Calculated properties

| crystal | space group | system | theory | remark | result |
|---|---|---|---|---|---|
| baddeleyite-type hafnium oxide | - | nearest-neighbor H$_{i}$–Nb$_{Hf}$ pair, charge +1, spin 1/2, about C1 symmetry, nucleus: H with 1 O at 0.98 Å and 1 Nb at 2.33 Å, part of the defect, 2.33 Å from the atom with the most spin | hybrid DFT (HSE06) | - | isotropic ¹H HFCC a$_{iso}$ 16.2 MHz; ¹H anisotropic hyperfine constant b (A∥ = a + 2b) 5.49 MHz; atomic spin population (Voronoi partitioning) 0.017 electrons; l = 0 projected spin population in the atom's PAW sphere 0.004 electrons |
| amorphous indium-gallium oxide (3:1 In:Ga) | - | O atom (bonded to 2 In and 1 Ga; 2.99 Å from the defect) at an O vacancy holding one H (charge -1; as H on metal; the missing O was bonded to 3 In and 1 Ga; nearest metals In at 2.1 Å, In at 2.2 Å, Ga at 2.5 Å, In at 2.7 Å and In at 3.6 Å) | HSE06 on r2SCAN geometries | such values missed their lab check; a learned potential made the glass; it may ionize in a larger cell; metals trap two of the electrons, and in HSE06 such forms are almost never as stable as charge +1 | ¹⁷O C_Q 5.93 MHz |
| five-coordinate site of α-AlF$_3$(01$\bar{1}$2) | - | ligand transfer F* + AlCl(CH3)2 → CH3* + AlFCl(CH3), which hands CH3 to a top Al atom (originally bonded to 5 F; already with 1 CH3 in place of as many F), periodic surface cell, 1.92 nm² in area | r2SCAN+rVV10 | the saddle covers only part of the step | r(C-Al) at the TS, bond formed 3.99 Å; r(Al-F) at the TS, bond formed 3.03 Å; aluminum-carbon distance in the transition-state geometry, for the bond that breaks 2.07 Å; F-Al interatomic distance at the saddle point, shorter of two bonds the reaction breaks 1.79 Å; F–Al distance at the saddle point, longer of two bonds broken by the reaction 1.82 Å; lower bound on the imaginary frequency of the transition state 80 1/cm |
| a-HfO$_2$-coated a-In$_3$GaZn$_2$O$_8$ | - | Zn atom (bonded to 5 O at 2.02 to 2.29 Å; 2.4 Å from the defect's centre; 0.6 Å into the amorphous In3GaZn2O8 from the interface) at an O vacancy with added H (charge +3; 1.1 Å into the amorphous In3GaZn2O8 from the interface) in a stack | HSE06 ΔSCF | atoms' shifts narrowly missed their lab check; one small model of the interface; includes a wider rearrangement of the stack; atoms move off their sites; the passivant doesn't stay bonded at the defect | Zn 2p chemical shift from the average binding energy in the bulk-like region of the amorphous In$_3$GaZn$_2$O$_8$ in the absence of the defect 0.97 eV |
| gaseous Mo(OOH)Cl3 | - | - | ωB97M-V//ωB97X-D3(BJ) | - | ground-state spin multiplicity 3 |
| nickel interstitial in amorphous HfAl$_2$O$_5$ | - | total charge 0, sample mean over the set of cells | DFT (r2SCAN) | a learned potential made the glass | Bader atomic charge of Ni at the TS of the hop 0.07 e; M$_{tot}$ at the migration TS 0.0 μB; distance from Ni to its nearest atom at the transition state of migration 1.90 Å; E$_{strain}$ of the glass (transition state of migration) 0.81 eV |
| rhodium aluminide | Pm$\bar{3}$m, No. 221 | vacancy-mediated Ca diffusion, on the Rh sublattice, in a pair with one Rh vacancy | RPBE on r2SCAN geometries | not checked against measurements; may not be converged with the cell's size | solute–vacancy binding enthalpy at 0 K (positive when the pair is bound) 0.25 eV |
| near-interfacial O_i defect in an a-HfO$_2$/a-InGa$_3$Zn$_2$O$_8$ stack | - | located 4.1 Å inside the amorphous HfO$_2$ layer from interface 2, coordinated by 2 Hf + 1 O at charge 0 and by 5 Hf at charge -2, Fermi level set to the amorphous InGa$_3$Zn$_2$O$_8$ VBM, chemical potential from the O$_2$ molecule | DFT (r2SCAN) | one site in one model; not checked against measurements | formation energy of the 0 charge state 1.14 eV |
| a single V adatom on Pd(111) | - | - | transition-state theory on r2SCAN+rVV10 with PBEsol's prefactor | this method missed its lab check on barriers; functionals disagree on its spin; the slab's magnetism may be an artefact | surface-diffusion hop rate per path, lowest-barrier direction, 25 °C 4.3e+10 s⁻¹; surface-diffusion hop rate per path, lowest-barrier direction, 100 °C 1.1e+11 s⁻¹ |
| (0001)-oriented wurtzite AlN between short-circuited titanium-terminated TiN(111) electrodes | - | 8 cation planes thick, rock-salt TiN strained to fit the film, abrupt single-domain model, with 2/3 N added for each outermost cation at its top interface, polarized away from the top interface | PBEsol with a finer k-mesh on r2SCAN+rVV10 geometries | the same calculation in HSE06 missed its lab check; an electrode reconstructed | conduction-band offset from the electrode Fermi level (P away from the interface) 2.68 eV; electron Schottky barrier height with polarization pointing toward the interface 2.12 eV; φ$_{Bp}$ at the interface where P points from the electrode into the film 1.52 eV; hole Schottky barrier height with polarization pointing toward the interface 2.08 eV |
| amorphous multicomponent oxide with In, Ga and Zn cations in a mole ratio of 10:1:1 | - | O atom (bonded to 2 In and 1 Zn; 3.16 Å from the defect) at interstitial H (charge -1; as H on metal; nearest metals In at 1.7 Å, Zn at 2.2 Å, Ga at 3.0 Å, In at 3.1 Å and In at 3.5 Å) | HSE06 on r2SCAN geometries | such values missed their lab check; a learned potential made the glass; usually not the lowest form at this charge; includes a lasting rearrangement of the glass | ¹⁷O C_Q 4.95 MHz |
| interstitial O in amorphous In-Ga-Zn-O with an In:Ga:Zn atomic ratio of 1:2:1 | - | at a site where it rests at charge 0 as a peroxide ion, with O bonded to Ga at 1.93 Å, Zn at 1.99 Å, and O bonded to Ga at 1.84 Å, Fermi level at the conduction band minimum, against ½O2 | hybrid DFT (HSE06) | a learned potential made the glass; not checked against measurements, and a related check on crystals missed; a single hole may be bound too weakly; one site in one model | energy required to form the defect in charge state -1 0.02 eV |
| PtAl2 | Fm-3m | Hf on Al's site, rich limits set by the pure elements or spontaneous vacancies, ignoring other compounds | optB86b-vdW on r2SCAN geometries | not checked against measurements | solution energy of Hf under Pt-rich conditions, relative to bulk Hf -0.87 eV; solution energy of Hf under Al-rich conditions, relative to bulk Hf 0.46 eV |
| ordered Ga$_{0.75}$Al$_{0.25}$P | P$\bar{4}$3m, No. 215 | point defect In$_{Ga}$, ordered alloy, under the most favorable growth conditions for the defect, Δμ_In = 0 eV and Δμ_Ga = -0.29 eV relative to the elemental phases | r2SCAN with HSE06 band edges | not checked against measurements | formation energy in the 0 charge state with the Fermi level at the valence band maximum 0.18 eV; defect formation energy with E$_F$ halfway between the VBM and CBM 0.18 eV |
| the reaction CH3CH2I* → CH2CH2I* + H* on Mo(110) precovered with 8.9 Cl per nm² | - | 1.12 nm² cell | rev-vdW-DF2 | this method missed its lab check on clean surfaces' barriers; the layer rearranges into a higher form than its reference, and a lower one may exist; the barrier may be too high, as the path starts above the reactants' lowest state | reverse reaction barrier with respect to separately adsorbed products 0.52 eV |
| hexagonal La$_2$O$_3$(0001) hydroxylated to 10.0 OH groups per nm² | - | band of the O-H stretch of weakly hydrogen-bonded OH bonded to three La (the higher in wavenumber of 2 such; one mode per cell) at the reacting site before the step O-H* + O-HfCl3* → (O)2HfCl2* + HCl (earlier: HfCl4 binds at O-H and loses Cl as HCl), computational cell 1.2 nm² in area | DFT-PBEsol | not checked against measurements; one of several forms of this termination; rough, from few k-points | in-plane IR intensity per cell (x + y) 290 km/mol |
| amorphous indium-gallium oxide (1:5 In:Ga) | - | O atom (neighbours Ga at 1.81 Å (which has 4 O), Ga at 1.84 Å (4 O), In at 2.25 Å (6 O)), quenched, defect-free, sample ID 8, 1 eV broadening applied, energy calibrant: measured ZnO peak | LAK with a full core hole on r2SCAN geometries | not checked against measurements; a learned potential made the glass | σ$_{abs}$ at the only O K-edge peak 1.10 Mb |
| a single Re adatom on Al(111) | - | - | r2SCAN+rVV10 | the adatom is metastable, as it's lower once it enters or rearranges the surface; functionals disagree on its spin | energy change for site exchange with a surface atom -3.245 eV |
| bixbyite In2O3 | Ia-3 | N on O's site next to Zn on In's site, charge +1, spin 1/2, on the In site with 6 O at a mean 2.19 Å, about C1 symmetry, nucleus: O with 4 In at 2.14 to 2.24 Å, 2.73 Å from the atom with the most spin | hybrid DFT (HSE06) | - | local p-channel spin population (PAW-sphere projection) 0.028 electrons |
| gas-phase reaction Sn(CH$_3$)$_4$ + HCl → Sn(CH$_3$)$_3$Cl + CH$_4$ | - | - | transition-state theory with Eckart tunneling on CCSD(T)//ωB97X-D3(BJ) | the same calculation in ωB97M-V missed its lab check on rates; its basis overbinds saddles with such heavy atoms, so the barrier is probably too low | log10(k$_∞$/cm³ molecule⁻¹ s⁻¹) at 100 °C -25.9; log10(k$_∞$/cm³ molecule⁻¹ s⁻¹) at 200 °C -23.1; log10(k$_∞$/cm³ molecule⁻¹ s⁻¹) at 300 °C -21.3; log10(k$_∞$/cm³ molecule⁻¹ s⁻¹) at 400 °C -19.9 |
| hydroxylated wurtzite ZnO(0001), with 5.6 bridging OH per nm² | - | surface O atom (bonded to Zn, and to C of the adsorbate; accepting an H bond from O; 0.7 Å above the adsorbate-free surface's top heavy atom) beside intact adsorbed Mo(CO)6, coverage 0.92 per nm² | r2SCAN ΔSCF on r2SCAN+rVV10 geometries | its lab check passed, but had no case like this; the slab has an unscreened polarization field; a bond of the surface opens | final-state (screening) contribution to the O 1s binding energy shift from the substrate line 0.60 eV |
| silver interstitial in amorphous Ta$_2$O$_5$ | - | in the -1 charge state, mean over the most stable site of each cell | DFT (r2SCAN) | a learned potential made the glass; charge or spin leaves the guest in some cells | QTAIM charge of Ag 0.23 e; net magnetic moment (spin) 0.0 μB |
| amorphous indium-zinc oxide (1:2 In:Zn) | - | H atom (of a hydroxyl; nearest O at 0.968 and 1.97 Å; its O has Zn at 2.07 Å (which has 5 O), Zn at 2.13 Å (4 O), In at 2.36 Å (6 O)) at interstitial H (charge +1; as a hydroxyl; nearest metals Zn at 2.5 Å, Zn at 2.5 Å, Zn at 2.7 Å, Zn at 2.7 Å and In at 2.8 Å) | HSE06 on r2SCAN geometries | such values missed their lab check, which had only other elements; a learned potential made the glass | ²H quadrupole coupling constant C_Q 0.290 MHz; asymmetry parameter of the nuclear quadrupole interaction 0.05 |
| cubic boron arsenide | F$\bar{4}$3m, No. 216 | point defect Na$_{B}$, 1×10²⁰ cm⁻³ defects in the -2 charge state, Na displaced on relaxation into an interstitial–vacancy-like pair, without phonon–carrier scattering | r2SCAN + T-matrix and Boltzmann transport | this method missed its lab check on dopants that give free carriers | 200 K lattice thermal conductivity 131 W/(m·K); 400 K lattice thermal conductivity 80.1 W/(m·K); 600 K lattice thermal conductivity 63.6 W/(m·K) |